Calculated properties

VW$_2$GeSi$_5$ (010) surface (Fmm2), 6.8 Å film; r²SCAN+rVV10; work function Φ 4.50 eV